DFT results

- Ca3 Pd4 Sn2 in C2/m, #12: HSE06 (remark: doubtful) electronic density of states near the Fermi level (within about 0.2 eV) 0.344 states/eV per atom
- Y6ZnSe5 in C2/m, (010) surface, 6.1 Å film: vdW-DF2 electronic density of states near the Fermi level (within about 0.2 eV) 0.639 states/eV per atom
- Cu2 Sc2 Sn1 in Cmmm, #65: LDA electronic density of states near the Fermi level (within about 0.2 eV) 0.796 states/eV per atom
- B1 Mo1 Ta1 in Cmcm, #63: r2SCAN electronic density of states near the Fermi level (within about 0.2 eV) 0.326 states/eV per atom